Computed values

Calculations on InMnSn (P4/nmm) with AM05 (remark: doubtful) yield a near-EF spin polarization of -26.60 %. Calculations on InCrO₂ (R3̄m) ((112̄0) biaxial strain, ε∥ = +1.5%, ε⊥ = 0) with DFT-r2SCAN (remark: doubtful) yield a near-EF spin polarization of 12.90 %. With optB86b-vdW, we obtain for VFeSb (P63/mmc) (+3% uniaxial strain along [1-100], other dimensions held) (remark: doubtful) a near-EF spin polarization of 10.48 % and a highest spin magnetic moment among all atomic sites of 0.309 Bohr magnetons. Calculations on Hf3VCN3 (Pmmm) with DFT-PBEsol yield a near-EF spin polarization of 27.66 %, a shear modulus (VRH average) of 177.4 GPa, a Hill-averaged Young's modulus of 443.5 GPa, a Hill-averaged Poisson ratio of 0.250, a vL (polycrystal) of 6.645 km/s and a vt (polycrystal) of 3.836 km/s. With r2SCAN+D3(BJ), we obtain for ZrNb2ReS8 (P3m1) a near-EF spin polarization of -19.55 % and a highest spin magnetic moment among all atomic sites of 0.482 Bohr magnetons. Calculations on CoNi5Mg2C2 (I4/mmm) with DFT-r2SCAN yield a near-EF spin polarization of -6.67 % and a highest spin magnetic moment among all atomic sites of 1.354 Bohr magnetons. In the lab, Mn3GaN (Pm-3m) shows an ordered moment of 2.34 μB (cubic, for Mn, 4.2 K). With BEEF-vdW, we obtain for Mn3GaN (Pm-3m) a near-EF spin polarization of -28.89 % and a highest spin magnetic moment among all atomic sites of 1.135 Bohr magnetons. Calculations on ErFe₂Si₂ (I4/mmm) (+1% (001) biaxial strain) with DFT-PBEsol yield a near-EF spin polarization of -73.20 %, a highest spin magnetic moment among all atomic sites of 2.636 Bohr magnetons and an avg. in-plane stress (+ = tension) of 2.056 GPa. Calculations on NbMoSeTe₃ (P3m1) (+3% (0001) biaxial strain) with rVV10 yield a near-EF spin polarization of -35.23 %, a highest spin magnetic moment among all atomic sites of 0.413 Bohr magnetons, an E_strain of 17.89 meV per atom and an avg. in-plane stress (+ = tension) of 3.535 GPa. With DFT (LDA), we obtain for FeIr₇ (Fm3̄m) (remark: not the ground state) a near-EF spin polarization of 1.20 % and a highest spin magnetic moment among all atomic sites of 0.210 Bohr magnetons. With DFT-r2SCAN, we obtain for Cr₆PdPtN₂ (Fm3̄m) ([001], [110] shear strain component = +4.5%) a near-EF spin polarization of 33.57 % and a τ of 3.288 GPa. With WC, we obtain for Na₂TiCrSe₄ (P2/m) a near-EF spin polarization of 98.89 % and a highest spin magnetic moment among all atomic sites of 3.375 Bohr magnetons.